Calculated properties

Task: estimate the RPBE//r²SCAN+rVV10 result for the reaction H2O(g) → O(surface) + H2(g) on Ge(100)-(2×1), with one H on each dimer atom, after adsorbing 18.8 O per nm² (1.28 nm² cell) (remark: r2SCAN+rVV10 missed its lab check on metals; a rebuilt layer, which a real surface needn't reach).
Answer: mean reaction energy (from zero up to this coverage) 0.08 eV

Q: What does HSE06 ΔSCF on r²SCAN+rVV10 geometries give for an O atom (in AlHO; bonded to H and Al) of the adsorbed product of the step (O)2AlMe* + H2O → (O)2Al(OH)* + CH4 (earlier: AlMe3 monomer binds at O-H and loses Me as CH4, then the grafted group loses Me as CH4 to another O-H) on hydroxylated α-Al2O3(0001), with 15.3 bridging OH per nm² (coverage 0.73 per nm²) (remark: not checked against measurements; the product may have lower forms)?
A: The core-level O 1s binding-energy shift (relative to O bonded to 2 H in gaseous H2O) is -4.19 eV.

Task: estimate the r²SCAN+rVV10//rev-vdW-DF2 result for the reaction SiH3Cl* → SiH3* + Cl* on Ni/Si-terminated NiSi(111) precovered with 1.9 acac per nm² (1.54 nm² cell, acac: acetylacetonate) (remark: the same calculation in rev-vdW-DF2 missed its lab check on clean surfaces' barriers; getting through the layer probably has a higher barrier).
Answer: activation barrier from the adsorbed reactant 0.08 eV, reverse activation barrier from the separately adsorbed products 1.36 eV and energy of the transition state relative to the gas-phase reactant -0.42 eV

Q: What does HSE06 on r²SCAN geometries give for an In atom (bonded to 5 O; 3.73 Å from the defect) at an O vacancy holding one H (charge -1; as H on metal; the missing O was bonded to 3 In and 1 Zn; nearest metals Zn at 2.1 Å, In at 2.3 Å, In at 2.5 Å, In at 2.5 Å and In at 2.8 Å) in low-density amorphous InGaZnO4 (5.53 g/cm³) (remark: such values missed their lab check, which had only other elements; a learned potential made the glass; it may ionize in a larger cell; metals trap two of the electrons, and in HSE06 such forms are almost never as stable as charge +1)?
A: The quadrupole coupling C_Q of ¹¹⁵In is 123 MHz.

Q: What does ωB97X-D3(BJ) give for the protonolysis reaction SiH2Cl2(g) + HBr(g) → SiHBrCl2(g) + H2(g)?
A: The reaction entropy at 298 K and 1 bar is -20.2 J/(mol K) and the zero-point contribution to the reaction enthalpy is -7.8 kJ/mol.

Task: estimate the PBEsol ΔSCF on r²SCAN+rVV10 geometries result for a surface Hf atom (bonded to 5 O and N, and to O of the adsorbate; 1.2 Å below the adsorbate-free surface's top heavy atom) beside reacted hexafluoroacetylacetone (enol) (split into C5HF6O2 (on Hf) and H (on O)) on aminated monoclinic HfO2(001) slab with 3.8 NH2 and 3.8 OH per nm², both in bridge sites (surface concentration Γ = 0.95 nm⁻²) (remark: its lab check passed, but had no case like this; the surface is metastable, as it has a lower form; its calibration, in a metal, may not carry over; other products may be lower; less sure for a transition metal in a compound).
Answer: core-level Hf 4f7/2 binding energy (from the vacuum level of the adsorbate-free surface, calibrated to one measured line) 20.64 eV

Task: estimate the r²SCAN+rVV10 result for the reaction SiH2(NHtBu)2 → SiH2(NHtBu)* + NHtBu* (dissociative adsorption) on bare p(2×2)-reconstructed Si(100) with tilted dimers (slab area 1.18 nm² per cell) (remark: not checked against measurements).
Answer: adsorption energy before reaction (negative if bound) -1.99 eV, reaction energy (from the separated reactants to the product) -2.58 eV and reaction energy (from the separated reactants to the product, at the best site found) -3.10 eV

Task: estimate the G0W0@ωB97X-D3(BJ)//ωB97X-D3(BJ) result for gaseous RuFCl2 (name: dichlorofluororuthenium) (remark: not checked against measurements).
Answer: binding energy of occupied level 1 (counted from the highest, with levels of like energy grouped) 10.0 eV, binding energy of occupied level 2 (counted from the highest, with levels of like energy grouped) 10.6 eV, binding energy of occupied level 3 (counted from the highest, with levels of like energy grouped) 10.9 eV, binding energy of occupied level 4 (counted from the highest, with levels of like energy grouped) 11.4 eV, binding energy of occupied level 5 (counted from the highest, with levels of like energy grouped) 11.6 eV and binding energy of occupied level 6 (counted from the highest, with levels of like energy grouped) 11.8 eV

Q: What does r²SCAN on r²SCAN+rVV10 geometries give for one N2 molecule in amorphous LaAlO3 network (most favorable site in one cell, center to nearest glass atom 2.17 Å before insertion, shortest contact after insertion 2.69 Å for N–O) (remark: not checked against measurements; a learned potential made the glass; bonds of the glass change; counted from a lower form of the glass)?
A: The solution energy (from the free gas, negative if bound) is 0.69 eV.

Q: What does DFT-r2SCAN give for Nb substituting for Si at the C core of a 90° Shockley partial in SiC (F-43m) (Burgers vector 1/6⟨112⟩, line along ⟨110⟩, glide plane (111), core structure: glide set, with the double-period reconstruction, one defect per 12.3 Å of line)?
A: The distance from Nb to its nearest atom (at the core, charge +1) is 2.00 Å, the Löwdin charge of Nb (at the core, charge +1) is 1.22 e, the distance of its best site from the core's centre (charge +1) is 0.7 Å and the excess Voronoi volume of its best site in the clean core (charge +1) is 5.1 %.

Q: What does r²SCAN on HSE06 geometries give for P on In's site next to a vacancy of In in zinc-blende InP (F-43m) (charge 0, spin 1/2, about Cs symmetry, nucleus: In with 4 P at 2.55 to 2.57 Å, 2.55 Å from the atom with the most spin) (remark: a lower, rearranged state exists)?
A: The net spin on the atom (in its Voronoi cell) is 0.000 electrons.

Task: estimate the rev-vdW-DF2 result for the Ta(CH3)3Cl2* → Ta(CH2)(CH3)2Cl2* + H* step on Al-terminated Al3Ta(110) at a CH3CH(CH2)CH3 precoverage of 3.6 nm⁻² (cell cross-section 1.4 nm^2) (remark: the layer rearranges into a higher form than its reference, and a lower one may exist).
Answer: C-H distance in the transition state (breaking bond) 1.51 Å, magnitude of the transition state's imaginary frequency (rigid slab) 1219 cm-1, net Bader charge on the adsorbate in the transition state -0.92 e and zero-point correction to the forward barrier -0.17 eV

Task: estimate the LAK ΔSCF on r²SCAN geometries result for a-In–Ga–Zn–O with cation ratio In:Ga:Zn = 1:3:6 (free of defects) (remark: such values missed their lab check; a learned potential made the glass).
Answer: change in the mean binding-energy difference O 1s less In 3d (relative to crystalline In2O3, highest of 8 quenched samples) 0.39 eV, scatter (1σ) of the change in the mean binding-energy difference O 1s less In 3d (over 8 quenched samples) 0.11 eV, change in the mean binding-energy difference O 1s less Zn 2p (relative to crystalline ZnO, mean over 8 quenched samples) -0.25 eV, change in the mean binding-energy difference O 1s less Zn 2p (relative to crystalline ZnO, lowest of 8 quenched samples) -0.28 eV, change in the mean binding-energy difference O 1s less Zn 2p (relative to crystalline ZnO, highest of 8 quenched samples) -0.22 eV and scatter (1σ) of the change in the mean binding-energy difference O 1s less Zn 2p (over 8 quenched samples) 0.02 eV

Task: estimate the transition-state theory with Eckart tunneling on ωB97M-V//ωB97X-D3(BJ) result for the oxidative addition IrCl3(g) + SiH2Cl2(g) → Ir(SiH2Cl)Cl4(g) (remark: this method missed its lab check on rates; overstated, as the saddle lies below the reactants; may be far slower at low pressure; strong spin-orbit coupling is left out).
Answer: log10 of the reaction probability per collision (100 °C, high-pressure limit) -5.9, log10 of the reaction probability per collision (200 °C, high-pressure limit) -5.9, log10 of the reaction probability per collision (300 °C, high-pressure limit) -5.9 and log10 of the reaction probability per collision (400 °C, high-pressure limit) -5.9

Q: What does PBEsol at r²SCAN's lattice give for a copper substitutional on zinc paired with a silicon substitutional on zinc (Cu_Zn–Si_Zn) in wurtzite ZnO (P6_3mc) (charge +1, C1 symmetry, local vibrational mode: the 3rd highest of 6) (remark: its lab check passed, but had no case like this)?
A: The harmonic wavenumber is 783 cm-1.

Q: What does harmonic transition-state theory on optB88-vdW//rev-vdW-DF2 give for the reaction Ru(EtCp)2* → Ru(cyclo[C(CH2CH3)CCHCHCH])(EtCp)* + H* on Ru(10-15) precovered with 5.9 O per nm² (cell cross-section 1.69 nm^2) (remark: the same calculation in rev-vdW-DF2 missed its lab check on clean surfaces' barriers; the layer rearranges into a higher form than its reference, and a lower one may exist; the search may have missed a lower arrangement of the layer; may be too fast, as any rise to the separated fragments isn't counted)?
A: The log10 of the reaction probability per collision from the gas (300 °C, if the layer doesn't block it) is 0.0.

Task: estimate the G0W0@ωB97X-D3(BJ)//ωB97X-D3(BJ) result for gaseous Se(NMe2) (name: (dimethylamido)selenium) (remark: not checked against measurements).
Answer: binding energy of occupied level 7 (counted from the highest, with levels of like energy grouped) 13.1 eV, binding energy of occupied level 8 (counted from the highest, with levels of like energy grouped) 13.9 eV, binding energy of occupied level 9 (counted from the highest, with levels of like energy grouped) 14.5 eV, binding energy of occupied level 10 (counted from the highest, with levels of like energy grouped) 16.0 eV, binding energy of occupied level 11 (counted from the highest, with levels of like energy grouped) 16.0 eV and binding energy of occupied level 12 (counted from the highest, with levels of like energy grouped) 16.3 eV

Q: What does DD-RSH-CAM give for a copper interstitial (Cu_i) in InAl3As4 (P-43m) (ordered alloy)?
A: The distance from the Cu atom to its nearest neighbour, As (charge +1) is 2.47 Å and the distance from the Cu atom to its nearest neighbour, Al (charge 0) is 2.49 Å.

Task: estimate the r²SCAN+rVV10 on rescaled rev-vdW-DF2 geometries result for subsurface interstitial H beneath the Mo/Si-terminated tetragonal MoSi2(110) surface (weakest-bound H at 9.3 atoms/nm² (5/cell), most stable subsurface site at depth ≤ 2.15 Å, others still adsorbed) (remark: the same calculation in rev-vdW-DF2 missed its lab check on pure metals; reference state: metastable, as a structure with two adatoms bonded lies lower).
Answer: energy relative to H on the surface 1.15 eV

Task: estimate the HSE06 (relaxed in HSE06) result for oxygen interstitial (O_i) in amorphous Ga-Zn oxide with Ga:Zn = 1:1 (remark: a learned potential made the glass; not checked against measurements, and a related check on crystals missed).
Answer: standard deviation over sites of the transition level (0/-2) 0.19 eV, standard deviation over sites of the transition level (0/-1) 0.24 eV, standard deviation over sites of the transition level (-1/-2) 0.23 eV, standard deviation over sites of the transition level above valence band (0/-2) 0.21 eV, standard deviation over sites of the transition level above valence band (0/-1) 0.22 eV and standard deviation over sites of the transition level above valence band (-1/-2) 0.27 eV

Q: What does DFT-HSE06 give for a germanium substitutional on aluminum paired with a germanium substitutional on aluminum (Ge_Al–Ge_Al) in wurtzite AlN (P6_3mc) (charge -1, spin 1/2, about Cs symmetry, nucleus: Al with 4 N at 1.87 to 1.89 Å, 3.24 Å from the atom with the most spin, mean of 2 alike) (remark: this charge is never the stable one)?
A: The quadrupole coupling eQVzz/h of ²⁷Al is 1.67 MHz, the field-gradient asymmetry η is 0.79, the net spin on the atom (in its Voronoi cell) is 0.012 electrons, the net s spin on the atom (in its PAW sphere) is 0.001 electrons, the net p spin on the atom (in its PAW sphere) is 0.003 electrons and the net d spin on the atom (in its PAW sphere) is 0.002 electrons.

Q: What does DFT-r2SCAN give for a Ga atom (bonded to 5 O; 2.77 Å from the defect) at interstitial H (charge -1; as a hydroxyl; nearest metals Ga at 2.5 Å, Zn at 2.5 Å, Zn at 2.5 Å, Zn at 2.6 Å and Ga at 2.7 Å) in amorphous gallium zinc oxide with an atomic Ga:Zn ratio of 2:1 (remark: not checked against measurements; a learned potential made the glass; metals trap two of the electrons; includes a lasting rearrangement of the glass; without the cell's charged background, about 0.2 eV higher per unit of positive charge; with the core hole its sign may differ)?
A: The initial-state Ga 1s binding-energy shift (relative to its element's mean in the defect-free film) is 0.18 eV and the initial-state Ga 1s binding-energy shift (relative to the same atom without the defect) is 0.09 eV.

Task: estimate the TASK on r²SCAN geometries result for β-Ga2O3 (C2/m) with Se on 4.17% of the Ga sites (1.6×10²¹ cm⁻³) (periodic array of neutral dopants, site beside 4 O, at the undoped r2SCAN lattice, site symmetry m, no spin-orbit coupling) (remark: not checked against measurements; another form is close in energy, and other methods may prefer it).
Answer: calculated mean energy of the lowest minority-spin impurity band in the gap (above the valence band edge) 1.10 eV, calculated bottom of the lowest minority-spin impurity band in the gap (above the valence band edge) 0.82 eV, calculated top of the lowest minority-spin impurity band in the gap (above the valence band edge) 1.19 eV, filling of the lowest minority-spin impurity band in the gap 100 %, share on Se of the lowest minority-spin impurity band in the gap 16 % and share on Se's neighbors of the lowest minority-spin impurity band in the gap 67 %

Q: What does RPBE//r²SCAN+rVV10 give for the reaction HCl(g) → HCl(surface, split or whole) on (010) surface of α-MoO3 with 10.8 HCl per nm² adsorbed on the clean surface (1.29 nm^2 surface supercell) (remark: not checked against measurements; a rebuilt layer, which a real surface needn't reach; the slab may be too thin)?
A: The mean reaction energy (from zero up to this coverage) is -0.06 eV and the mean reaction energy (from 7.0 per nm² up to this coverage) is 0.00 eV.

Q: What does DFT-HSE06 give for a carbon substitutional on oxygen paired with a lithium interstitial (C_O–Li_i) in monoclinic Ga2O3 (charge 0, spin 1/2, on the O site with 4 Ga at a mean 2.01 Å, about C1 symmetry, nucleus: O with 3 Ga at 1.84 to 1.96 Å, 3.03 Å from the atom with the most spin) (remark: this charge is never the stable one)?
A: The isotropic ¹⁷O hyperfine coupling a is -20.8 MHz, the axial ¹⁷O hyperfine coupling b (A∥ = a + 2b) is -4.57 MHz, the quadrupole coupling eQVzz/h of ¹⁷O is 6.77 MHz, the field-gradient asymmetry η is 0.09, the net spin on the atom (in its Voronoi cell) is 0.027 electrons and the net s spin on the atom (in its PAW sphere) is 0.003 electrons.

Task: estimate the rev-vdW-DF2 result for the reaction Ti(C6H6)2* → Ti(cyclo[CCHCHCHCHCH])(C6H6)* + H* on Si/Ti-terminated Ti5Si3(0001) (remark: the program warned about an electronic state).
Answer: C-H distance in the transition state (breaking bond) 1.43 Å, magnitude of the transition state's imaginary frequency (rigid slab) 814 cm-1, net Bader charge on the adsorbate in the transition state -1.07 e and zero-point correction to the forward barrier -0.17 eV

Q: What does rev-vdW-DF2 give for the band of the C-O stretch of O bonded to C and W (mixed with the antisymmetric deformation of CH3 bonded to C; the higher in wavenumber of 2 such; one mode per cell) at the reacting site after the step Ru(dmbd)(CO)3 → Ru(dmbd)(CO)2* + CO* (dmbd = 2,3-dimethylbutadiene) on clean (110) surface of tungsten (supercell cross-section 1.1 nm²) (remark: the product may have lower forms)?
A: The mean length of the stretching bonds is 1.259 Å.

Task: estimate the harmonic transition-state theory on optB88-vdW//rev-vdW-DF2 result for the dissociation of adsorbed Si2H6 into adsorbed SiH3SiH2 and H on the F-covered, Si-terminated NbSi2(10-12) surface (16.3 F nm⁻²) (cell cross-section 1.53 nm^2) (remark: the same calculation in rev-vdW-DF2 missed its lab check on clean surfaces' barriers; the surface itself rearranges; it may split as it lands; the layer has a lower arrangement that the search missed; the layer rearranges into a higher form than its reference, and a lower one may exist; may include a further rebuilding of the surface).
Answer: log10 of the forward rate constant in s⁻¹ (200 °C) -6.1, log10 of the forward rate constant in s⁻¹ (300 °C) -3.0 and log10 of the forward rate constant in s⁻¹ (400 °C) -0.8

Task: estimate the r²SCAN+rVV10 result for the reaction Si-O + CH3OH → Si-OCH3 + H-O of one molecule with one Si-O bond in amorphous silicon oxycarbide with 9% C and no H (modelled as Si42C10O64) (at one 1.67 Å bond picked for a low transition state, with the attacked Si bonded to 4 O, and the leaving O to 2 Si at an angle of 158° to the bond, with the molecule beside it, before it reacts) (remark: the glass is a bond-switching model; other bonds change too).
Answer: Bader charge of the attacked Si 3.25 e, Bader charge of the leaving O -1.63 e, Bader charge of the molecule's O -1.30 e and Bader charge of the transferred H 0.68 e

Task: estimate the HSE06 on r²SCAN geometries result for interstitial Ni in amorphous As2Se3 (mean over the most stable site of each cell) (remark: not checked against measurements; a learned potential made the glass; the guest binds to a flaw of the glass in some cells; this method may prefer other sites).
Answer: transition level above valence band (+2/+1) 0.19 eV

Q: What does HSE06 on r²SCAN geometries give for an O atom (bonded to 1 In and 2 Zn; 2.98 Å from the defect) at interstitial H (charge -1; as H on metal; nearest metals Zn at 1.8 Å, In at 1.9 Å, In at 2.3 Å, Zn at 2.8 Å and Zn at 3.2 Å) in amorphous In-Zn oxide (In:Zn = 1:2) (remark: such values missed their lab check; a learned potential made the glass; usually not the lowest form at this charge; includes a lasting rearrangement of the glass)?
A: The quadrupole coupling C_Q of ¹⁷O is 4.36 MHz.

Q: What does PW6B95-D3(BJ)//ωB97X-D3(BJ) give for the product complex of the gas-phase protolysis Rh(CH2CHCHCH2)Cp + CH3OH → Rh(CH2CHCHCH2)(CH3O) + CpH (spin multiplicity 1) (remark: not checked against measurements)?
A: The enthalpy at 298 K relative to the separated reactants is 100.8 kJ/mol.